Simulation summary

Task: estimate the r2SCAN meta-GGA result for Cs3Mg2CoH9 (C2/m).
Answer: E_form -0.29 eV per atom

Task: estimate the r2SCAN+U result for TlCuZrF7 (Cmcm).
Answer: formation energy relative to the convex hull 29 meV/atom, volumetric mass density 5.55 g/cm^3 and energy of formation including the spin-orbit interaction -2.970 eV per atom

Task: estimate the r2SCAN+rVV10 shifted to the HSE06 gap result for Na2In2Te3Se (C2).
Answer: n∞ 2.42, ε∞ 5.85, index of refraction n for 589 nm light 2.72, static electronic birefringence 0.098, birefringence (λ = 589 nm) 0.036 and photon energy hν at the 1 per micron onset of direct absorption 2.27 eV

Task: estimate the r2SCAN meta-GGA result for rhombohedral Al₂CaLa₄ (#166).
Answer: principal component of the electric field gradient at the calcium site -0.16 ×10²¹ V/m², (Vxx − Vyy)/Vzz at the Ca site 0.00, Ca NQCC (absolute value) 0.162 MHz, highest-frequency Ca NQR line 0.035 MHz, principal component of the electric field gradient at the aluminum site -0.16 ×10²¹ V/m² and (Vxx − Vyy)/Vzz at the Al site 0.00